| Compound | Symmetry | System | Functional | Remark | Surface energy [J m⁻²] |
|---|---|---|---|---|---|
| orthorhombic strontium dioxide (SrO<sub>2</sub>) | Cmcm, orthorhombic | (100) surface plane, 10.3 Å film | HSE12 | doubtful: it includes the strain energy of another functional's geometry | 0.4 |
| tetragonal BaInP(100) | P4/nmm, tetragonal | 11.3 Å film | r2SCAN+SOC | - | 0.6 |
| hexagonal Sc<sub>2</sub>TiB<sub>6</sub>(10-10) | P6/mmm, hexagonal | 18.5 Å film | MACE-MPA-0 (machine-learned potential) | - | 2.7 |
| Ni3Fe | P4/mmm | (110) surface, 7.0 Å film | PET-OMat-S (machine-learned potential) | - | 2.4 |